Computed values

Compound & Case & Functional & Remark & Mean d(cation–OH) for OH bonded to 2 cations on the face with lower E$_{vac}$ [Å] & Average net Bader charge of OH with 2 cation neighbors at the lower-vacuum-level surface [e] \\
\hline
free-standing (101) slab of tetragonal (P42/nmc) Hf$_{0.5}$Zr$_{0.5}$O$_2$ with 5 cation layers & Miller indices referred to a 3.6 × 3.6 × 5.2 Å cell, alternating Hf and Zr planes, 1 H$_2$O adsorbed per 45 Å² cell on each surface & r²SCAN+rVV10 & not checked against measurements; sensitive to the arrangement of H & 2.23 & -0.71 \\